According to r2SCAN+U+rVV10, Sn2VF8 (space group C2/m) has a μ_V of 0.77 μB.
At the r²SCAN level, tetragonal Ag2In5 (space group I4/mmm) shows a L* of 96, a color coordinate a* of 0.00, a colour coordinate b* of 0.00 and a chroma C* of 0.00.
At the r²SCAN level, orthorhombic HfTi5In6 (space group Immm) shows a density of states at the Fermi energy of 0.43 per eV per atom.
At the r²SCAN level, tetragonal Y2Pd4SnGe3 (space group P-4m2) shows a reflectance (λ = 450 nm) of 42 %, a reflectance (λ = 550 nm) of 45 %, a reflectance (λ = 633 nm) of 61 % and a reflectance (λ = 650 nm) of 63 %.